OH⁻-mediated In–As bond scission in the InAs model cluster In(OH)2(H2O)-AsH2 in water, reactants plus 6 explicit H2O, etchant conc. 1 M, hydrolysis route by ωB97M-V/C-PCM//B3LYP-D4 (remark: this method missed its lab check; the metal has fewer neighbors than in many solids, so may react far more easily than its film; the metal may hold too few waters; ωB97M-V's barriers on metals are below measured ones) -> Gibbs energy of activation at 25 °C taken as the largest increase from the reactants or any preceding minimum 96.3 kJ/mol, log₁₀(k_TST/s⁻¹) per bond (25 °C, [etchant] = 1 M) -4.1
2H-molybdenum ditelluride in P6_3/mmc, Bi-on-Mo substitution by DD-RSH-CAM (remark: spin-orbit coupling matters here, and is left out; a charge may not be stable; this method missed its lab check) -> transition level ε(1+/0) measured from the VBM 0.30 eV, transition level ε(1+/0) measured down from the CBM 0.84 eV, transition level ε(0/1-) measured from the VBM 0.53 eV, transition level ε(0/1-) measured down from the CBM 0.61 eV
cyclo[CH2CH2CH2CH2CHCH]* → cyclo[CH2CH2CH2CHCHCH]* + H* on Pt(111) by harmonic transition-state theory on optB88-vdW//rev-vdW-DF2 (remark: the same calculation in rev-vdW-DF2 missed its lab check on barriers) -> log10(kf/s⁻¹) at 200 °C 6.6, log10(kf/s⁻¹) at 300 °C 7.6, log10(kf/s⁻¹) at 400 °C 8.3, log10 kb (s⁻¹ per site, unit coverages) at 300 °C 4.8, log10 γ at 300 °C, γ = reaction probability per gas-surface collision 0.0
Nb4N3 in I4/mmm, F interstitial defect, minimum-energy configuration, F_N plus kicked-out N, F coordination 6 Nb + 6 N, off-lattice host N by DFT-r2SCAN -> F vibrational energy ħω (lowest of three modes, frozen host lattice) 24 meV, F vibrational energy ħω (middle of three modes, frozen host lattice) 28 meV, highest vibrational mode energy ħω of F (host atoms fixed) 36 meV
amorphous InGaZnO_x (In/Ga/Zn molar ratio 2/1/2), O atom (neighbours Ga at 1.85 Å (which has 4 O), Zn at 2.04 Å (3 O), In at 2.18 Å (5 O), Zn at 2.43 Å (5 O); 3.59 Å from the defect) at an O vacancy with one H 3.5 Å away (charge -1; as H on metal; the missing O was bonded to 2 In and 1 Zn; the metals nearest to the vacant site are In at 1.6 Å, Zn at 1.7 Å, Zn at 1.8 Å, In at 3.6 Å and Zn at 4.0 Å) by HSE06 on r2SCAN geometries (remark: such values missed their lab check; a learned potential made the glass; metals trap two of the electrons, and in HSE06 such forms are almost never as stable as charge +1) -> nuclear quadrupole coupling constant C_Q of ¹⁷O 3.92 MHz, asymmetry parameter of the nuclear quadrupole interaction 0.82
La2Si2O7 in non-crystalline form, reaction Si-O + HBr → Si-Br + H-O of one molecule with one Si-O bond, attack on Si bonded to 4 O, cleaving one 1.7 Å bond to O that bridges 2 Si at 140°, site chosen for low product energy by r2SCAN+rVV10 (remark: a learned potential made the glass) -> calculated gamma-point energy gap of the simulation cell before exposure to the molecule 4.59 eV
a (110) superlattice of perovskite SrTiO3 and SrSnO3, 1 and 1 cation planes in turn, stress-free, space group P21, pseudocubic axes a ≤ b, single domain at 0 K and fixed strain by DFT (LDA) (remark: the same calculation in r2SCAN+rVV10 missed its lab check; omits the quantum motion that keeps real SrTiO3 non-polar) -> average static dielectric constant 27.7, out-of-plane static dielectric constant 31.1, static dielectric constant along a 29.0, b-axis static dielectric constant 27.6, static dielectric constant along c 26.5
β-silicon nitride, antisite Si on the N sublattice complexed with an Al-on-Si substitution, N site in a shell of 3 Si, mean radius 1.73 Å, charge states +1 and 0 with net moments of 1 μB and 0 μB respectively by DFT-HSE06 (remark: one charge is never the lowest (negative U); the pair isn't bound at some charges; such energies were too low in their lab check) -> vertical emission energy for radiative electron capture at charge state +1 2.93 eV, vertical photoionisation energy for electron release from charge state 0 4.91 eV, vertical photoluminescence energy for hole capture at charge 0 0.86 eV, vertical photoionization energy for hole emission from charge state +1 2.84 eV
amorphous In-Ga-Zn oxide (In:Ga:Zn = 1:3:6), In atom (bonded to 5 O; 3.99 Å from the defect) at an O vacancy (charge 0; the missing O was bonded to 1 In, 1 Ga and 2 Zn; nearest metals In at 1.6 Å, Ga at 1.9 Å, Zn at 2.1 Å, Zn at 2.1 Å and Zn at 3.5 Å) by HSE06 on r2SCAN geometries (remark: such values missed their lab check, which had only other elements; a learned potential made the glass) -> C_Q(¹¹⁵In) 171 MHz
diamond cubic silicon, O interstitial defect complexed with substitutional N, total magnetic moment 0 μB for q = +1 and 1 μB for q = 0 by DFT-HSE06 (remark: such energies were too low in their lab check) -> vertical emission energy for radiative electron capture at charge state +1 0.28 eV, vertical photoionisation energy for electron release from charge state 0 1.13 eV, vertical photoionization energy for hole emission from charge state +1 0.86 eV
scandium and hydrogen co-doped monoclinic HfO2 (P21/c) with cation-site and anion-site dopant fractions of 6.25% and 3.12% respectively, fully relaxed, single Hf30Sc2O62H2 SQS by DFT (LDA) -> mean static dielectric constant at fixed strain 17.0, minimum principal value of the static relative permittivity tensor at fixed strain 14.2, intermediate principal value of the clamped static dielectric tensor 17.7, maximum principal static dielectric constant, strain-clamped 19.2
ScF3(100) at its sixfold site, ligand transfer F* + Al(CH3)3 → CH3* + AlF(CH3)2, which hands CH3 to a top Sc atom (originally bonded to 6 F), 1.62 nm² cell by r2SCAN+rVV10 -> change in zero-point energy from the adsorbed state to the transition state -0.03 eV, ZPE correction to the transition-state energy (vs. separated reactants) 0.10 eV, ZPE correction to E_ads before reaction 0.13 eV, zero-point contribution to the reaction energy with reactants and products both at infinite separation -0.03 eV
zinc-blende ZnSe in F-43m, Pd on Zn's site by r2SCAN with HSE06 band edges -> zero-phonon energy for hole capture at a centre of charge -1 1.43 eV, E_rel (h⁺ capture at q = -1) 0.23 eV, average phonon energy ⟨ħω⟩ for hole trapping at a defect of charge -1 20 meV, S (Huang–Rhys, lower bound) for h⁺ capture at q = -1 11.3, classical nonradiative hole-trapping barrier (defect charge -1 before capture) 1.60 eV, photoluminescence linewidth at room temperature for recombination of a valence-band hole with the defect in charge state -1 0.26 eV
pristine C54 TiSi2(001), surface Ti atom (bonded to 10 Si, and to C of the adsorbate; 2.1 Å below the adsorbate-free surface's top heavy atom) beside reacted CF (split into C (on Si and Ti) and F (on Ti)), coverage 0.64 × 10¹⁴ cm⁻² by RPBE ΔSCF on r2SCAN+rVV10 geometries (remark: its lab check passed, but had no case like this; the thin slab distorts; the surface is metastable, as it has a lower form; other products may be lower) -> ΔBE(Ti 2p3/2) vs. the substrate peak 0.32 eV
an extra Rh atom in amorphous TiSi2O6, mean over cells' lowest sites by PBEsol on r2SCAN geometries (remark: not checked against measurements; a learned potential made the glass; this method may prefer other sites) -> transition level ε(2+/1+) measured from the VBM 1.28 eV, transition level ε(1+/0) measured from the VBM 2.18 eV
baddeleyite (zirconium dioxide), N-on-O substitution complexed with a F-on-O substitution, charge +1, spin 1/2, on the O site with 3 Zr at a mean 2.09 Å and the O site with 3 Zr at a mean 2.09 Å, about C1 symmetry, nucleus: O with 3 Zr at 2.06 to 2.15 Å, 2.87 Å from the atom with the most spin by DFT-HSE06 (remark: this charge is never the stable one) -> ¹⁷O principal hyperfine coupling constant (smallest in magnitude) -0.78 MHz, principal component of A(¹⁷O) with the second-largest magnitude -1.01 MHz, oxygen-17 hyperfine interaction tensor eigenvalue farthest from zero -11.2 MHz, core spin-polarisation contribution to A_iso(¹⁷O) 2.73 MHz
reaction Ru(hfac)2(CO)2* → Ru(hfac)(CO)2* + hfac* on Ru(0001) precovered with 0.6 hfac per nm², 1.59 nm² cell, hfac: hexafluoroacetylacetonate by rev-vdW-DF2 (remark: this method missed its lab check on clean surfaces' barriers; the clean surface was searched harder than the layer; DFT didn't follow the whole path; the clean surface's value is doubtful; it binds differently on the clean surface) -> transition-state destabilization relative to the clean surface, both energies referenced to the gas (positive = less stable) -0.02 eV
reaction vtms* → Si(CH3)2(CHCH2)* + CH3* on Al/Cu-terminated θ-CuAl2(101), vtms: vinyltrimethylsilane, SiC5H12 by r2SCAN+rVV10//rev-vdW-DF2 (remark: not checked against measurements) -> ΔrE for separately adsorbed species 0.04 eV
gaseous Fe(O2CH)2, name: bis(formato)iron by G0W0@ωB97X-D3(BJ)//ωB97X-D3(BJ) (remark: not checked against measurements) -> electron binding energy of occupied level 1, numbered downward from the highest with degenerate levels taken together 9.5 eV, electron binding energy of occupied level 2, numbered downward from the highest with degenerate levels taken together 11.1 eV, electron binding energy of occupied level 3, numbered downward from the highest with degenerate levels taken together 11.7 eV, electron binding energy of occupied level 4, numbered downward from the highest with degenerate levels taken together 11.8 eV, electron binding energy of occupied level 5, numbered downward from the highest with degenerate levels taken together 11.9 eV, electron binding energy of occupied level 6, numbered downward from the highest with degenerate levels taken together 12.4 eV
an extra Sc atom in organosilicate glass (SiCOH) with one methyl group to three Si, charge +2, Fermi level at mid-gap, mean over cells' lowest sites by r2SCAN+rVV10 on r2SCAN geometries (remark: not checked against measurements; the glass is a bond-switching model) -> solution energy relative to bulk Sc 0.50 eV, solution energy relative to a free Sc atom -3.70 eV
BeO in P63mc, wurtzite structure, in shear on (0001) along [2-1-10], other stresses relaxed by DFT-r2SCAN -> shear force per unit deformed area at 1.4% shear strain 2.05 GPa, shear force per unit deformed area at 3.5% shear strain 5.09 GPa, shear force per unit deformed area at 7% shear strain 9.98 GPa, shear force per unit deformed area at 10.5% shear strain 14.5 GPa, shear force per unit deformed area at 14% shear strain 18.4 GPa, shear force per unit deformed area at 17.5% shear strain 21.7 GPa
the aqueous oxidation of the Si-H bond of Si-H at a corner of a ten-atom cage cut from silicon and capped with H, as on a (111) face (a cluster model of silicon) by H2SO5, 3 further explicit waters, etchant at 1 mol/L, its parts already together, one-step oxidation by ωB97M-V/C-PCM//B3LYP-D4 (remark: this method missed its lab check; the change with temperature is unreliable; B3LYP-D4 and ωB97M-V disagree, so the saddle may be misplaced; probably too high, as this functional overestimates saddles with a long O-O bond) -> log10 of the reaction rate per bond in 1/s from the Eyring equation at 80 °C with the preassociated etchant complex at 1 M -10.0, log10 of the reaction rate per bond in 1/s from the Eyring equation at 130 °C with the preassociated etchant complex at 1 M -8.2
gaseous SiCl2(C2H4), name: dichloro(ethylene)silicon by G0W0@ωB97X-D3(BJ)//ωB97X-D3(BJ) -> electron binding energy of occupied level 7, numbered downward from the highest with degenerate levels taken together 13.5 eV, electron binding energy of occupied level 8, numbered downward from the highest with degenerate levels taken together 14.2 eV, electron binding energy of occupied level 9, numbered downward from the highest with degenerate levels taken together 15.3 eV, electron binding energy of occupied level 10, numbered downward from the highest with degenerate levels taken together 16.2 eV, electron binding energy of occupied level 11, numbered downward from the highest with degenerate levels taken together 17.4 eV
gaseous VCp(OH), name: (cyclopentadienyl)(hydroxo)vanadium by ωB97M-V//ωB97X-D3(BJ) -> cation energy change on optimisation from the neutral molecule's geometry -0.14 eV
gaseous ScH(NEtMe)2, name: bis(ethylmethylamido)hydridoscandium by r2SCAN-D4//ωB97X-D3(BJ) (remark: not checked against measurements) -> vertical ionization energy 7.24 eV, adiabatic ionization energy (AIE) including structural rearrangement of the cation 6.93 eV, adiabatic electron affinity (AEA) 0.44 eV, VDE of the anion 0.62 eV
amorphous InGaZnO_x (In/Ga/Zn molar ratio 3/2/1), O atom (of a hydroxyl; neighbours In at 2.16 Å (which has 6 O), In at 2.30 Å (5 O), In at 2.37 Å (6 O); H at 0.979 Å; 0.98 Å from the defect) at interstitial H (charge +1; as a hydroxyl; nearest metals In at 2.5 Å, In at 2.5 Å, In at 2.6 Å, In at 3.1 Å and Ga at 3.3 Å), spectrum broadened by 1 eV, photon energies calibrated using the experimental ZnO peak by r2SCAN with a full core hole (remark: not checked against measurements; a learned potential made the glass) -> X-ray absorption cross-section σ at O K-edge peak 1 of 2 1.16 Mb, O K-edge absorption cross section at the 2nd of 2 peaks 0.83 Mb
a single Ti adatom on Ti(0001) under 3% of biaxial tension by r2SCAN+rVV10 (remark: this method missed its lab check on metal adatoms) -> adsorption energy relative to the free atom (negative = bound) -3.995 eV
amorphous In-Ga-Zn oxide (In:Ga:Zn = 4:2:3), nearest metal to an H on metal at an O vacancy holding one H (charge -1; with two electrons trapped on metals) by LAK ΔSCF on r2SCAN geometries (remark: not checked against measurements; a learned potential made the glass; most sites may ionize in a larger cell; some sites include a lasting rearrangement of the glass; most sites are probably less stable than at charge +1) -> In 3d ΔBE spread (1σ over the 6 selected sites that are In) 0.28 eV
Bi3SbTe6 in R-3m, K interstitial defect, ordered phase of the alloy by r2SCAN+rVV10 with HSE06 band edges + a hydrogenic model with r2SCAN's band mass (remark: a lower state may be missing; spin-orbit coupling matters here, and is left out; this method missed its lab check) -> transition level ε(1+/0) measured from the VBM 0.70 eV, transition level ε(1+/0) measured down from the CBM 0.00 eV
amorphous SiO2 with 2.1 OSiMe3/nm² and 2.1 OH/nm², band of the bend of OH bonded to Si (mixed with the Si-O stretch of OH bonded to Si; motion of the slab's own bonds; one mode per cell), 1.5 nm² per periodic cell by r2SCAN+rVV10 (remark: one small patch, and a learned potential made the glass) -> band composition (share of the assigned motion) 49 %
bare Cu(110), ordered monolayer of the amine C10H6F17N (R-NH2 → RNH2*, R = 1H,1H,2H,2H-perfluorodecyl), 2.79 molecules per nm², 1 per cell by rev-vdW-DF2 (remark: not checked against measurements) -> work function of the surface without the monolayer 4.72 eV
InGaZnO4 (amorphous, bare surface), reaction N2H4 → NHNH2* + H* (dissociative adsorption), A_cell = 1.16 nm² by r2SCAN+rVV10 (remark: one patch of a glass that a learned potential made) -> length of the newly formed H–O bond in the product 0.97 Å, length of the newly formed N–In bond in the product 2.16 Å